Compound & Space group & Case & Theory & Surface energy [J/m²] \\
\hline
MnSb4 & C2/m, No. 12 & (110) slab, 7.9 Å slab & DFT (PBE) & 0.64 \\
Y2ScInN4 & C2/m & (010) surface, 6.7 Å film & DFT (PBEsol) & 2.08 \\